1. Sn2Zn4La3 [C2/m, #12]: DFT (r2SCAN) density 6.659 g/cm³, mean distance to the nearest neighbour 2.797 Å, lattice constant a 11.68 Å, lattice constant b 4.562 Å, lattice constant c 8.917 Å, β of the conventional cell 105.9 °
2. SrHOF [P63mc, #186], +1.5% shear strain between [1-100] and [11-20]: PET-OMat-S (machine-learned potential) energy relative to the unstrained cell 0.155 meV/atom, shear stress 0.283 GPa